At the PET-OMat-S (machine-learned potential) level, PdHgSi<sub>2</sub> (Cmcm) shows a lowest optical phonon at the zone centre (negative if imaginary) of -54.19 cm⁻¹.
According to MACE-MPA-0 (machine-learned potential), AlLuO<sub>3</sub> (R-3c) has a lowest optical phonon at the zone centre (negative if imaginary) of -47.16 cm⁻¹.
At the SevenNet-l3i5 (machine-learned potential) level, Ga<sub>2</sub>NbTi (Pmmm) shows a lowest optical phonon at the zone centre (negative if imaginary) of 59.50 cm⁻¹.
According to DFT (PBEsol), HfTiO<sub>4</sub> (F-43m) has a lowest optical phonon at the zone centre (negative if imaginary) of 41.70 cm⁻¹, a mean electronic relative permittivity of 2.711, a long-wavelength refractive index (mean over directions) of 1.646 and a birefringence (extraordinary less ordinary index) of 0.000. As measured, HfTiO4 (orthorhombic, Pbcn) has a refractive index of 2.2 (film, at 550 nm, annealed, XPS Hf:Ti 0.38:0.62).